DFT results

Q: What does r²SCAN+rVV10 give for CaMgCo$_{2}$Si$_{2}$ in #129?
A: The formation energy is -0.40 eV/atom.

Q: What does r2SCAN meta-GGA give for Rh$_{5}$Ge$_{3}$ in #193?
A: The volume is 14.8 Å³/atom.

Q: What does HSE06 hybrid DFT give for Na$_{3}$NbO$_{4}$ in #91?
A: The calculated band gap is 5.48 eV.

Task: estimate the r2SCAN meta-GGA result for the (01$\bar{1}$2) surface plane of Pt$_{2}$GaSi$_{3}$ in #160.
Answer: surface energy 0.95 J/m2